Calculated properties

Calculations on NbVW2 (F-43m) with TM yield a near-Fermi-level density of states (DOS, window half-width ≈ 0.4 eV) of 0.891 states/eV per atom.
Calculations on a two-dimensional (2D) nanosheet of Hf2TiTe6 (R-3) (1-layer slab) with rVV10 yield an energy of cleavage of 0.4 J/m².
Calculations on manganese on the ruthenium site (Mn(Ru)) (5-fold site) in LaRu2Sb2 (Cmme) (1 out of 12) with hybrid DFT (HSE06) yield a substitutional energy of 0.8 eV.
With PET-MAD-S 1.6 (machine-learned potential), we obtain for Al2SSe2 (Cm) an atomic volume of 24 Å³ per atom.
Calculations on B2CS (I-42d) with PBEsol+D3(BJ) yield an optical transition energy (median) of 7.170 eV.
Calculations on YMn2Si (R3m) with DFT (r2SCAN) (remark: doubtful: it includes the strain energy of another functional's geometry) yield a formation enthalpy of -0.2 eV per atom.
Calculations on antimony on the tin site (Sb(Sn)) in Zr5Sn3C (P6_3/mcm) (1 out of 12) with hybrid DFT (HSE06) yield a near-Fermi-level density of states (DOS, window half-width ≈ 0.4 eV) of 0.431 states/eV per atom.
With PBEsol+SOC, we obtain for trirutile Ta2VO6 (remark: not the ground state) a net magnetization of 0.3 Bohr magnetons per atom.